crystal  symmetry  case  theory  calculated band gap [eV]  observed
ordered Na₀.₂₅Li₀.₇₅Cl  Pm-3m  -  HSE06  7.30  -
ZrTeS  P2₁3  -  r2SCAN+rVV10  1.10  -
Cu₂Ta₃PS₄  P-6m2  -  LDA  0.00  -
TlVO₂(TeO₃)  Pna2₁  -  DD-r2SCANH with spin-orbit coupling  4.04  -
NaCl-type strontium oxide  -  -  evGW0  5.88  band gap 5.8 eV
Cs₄Al₂O₅  P-3m1  -  HSE06  3.84  -
Cs₂Mg₂(SO₄)₃  P6₃  -  HSE06  7.18  -
LaPt  Fm-3m  -  GGA-PBE  0.00  LaPt (Cmcm): band gap 0 eV (a metal, no gap)
HgAsO3  P-31m  -  HSE06  2.58  -
Al₂TeS₂  Cmc2₁  -  HSE06  3.09  -
B1 thallium chloride  -  -  HSE06  3.02  TlCl (cubic, Pm-3m): band gap 3.2 eV
NiZnSb₂  P-3m1  -  r²SCAN  0.00  -
Li₂LaGaS₄  I-42m  -  HSE06  3.14  -
ThSn₃N  R-3m  -  r²SCAN  0.00  -
HgCdGeS₄  I-4  -  HSE06  2.33  -
Mg₇O₆(OH)₂  P-3m1  -  evGW0  8.19  -
Sr₂TiGeO₆  Fm-3m  -  r²SCAN  3.17  -
ordered Cs₁.₅Na₀.₅WO₄  P-3m1  -  DD-r2SCANH with spin-orbit coupling  8.69  -
calcium selenate  Cmce  -  r²SCAN  4.56  -
HgS2O7  C2/c  -  HSE06+D3  4.02  -
palladium diphosphide  C2/c  -  HSE06+D3  0.88  band gap 0.65 eV
cubic lutetium pyrogermanate  -  -  HSE06  5.30  -
2H-AuAlO₂  -  start: r²SCAN  GW (G0W0@r2SCAN)  1.89  -
Ba₂HgO₂Cl₂  Cmce  -  HSE06  3.54  -